Simulation summary

formula	symmetry	case	method	result
Sr₂BiGaSe₅	Cmc2₁, orthorhombic	calculated at 300 K	r2SCAN+rVV10	intragrain lattice thermal conductivity along a for a grain size of 100 nm 1.9 W/m·K; lattice thermal conductivity along the b axis within a single 100 nm grain 0.55 W/m·K; c-axis lattice thermal conductivity of a single 100 nm grain 0.72 W/m·K
BaTb₂O₄	Pnma, orthorhombic	calculated at 600 K	DFT-r2SCAN	ω at 50% κph accumulation (100 nm grains) 67 cm-1; ω at 90% κph accumulation (100 nm grains) 144 cm-1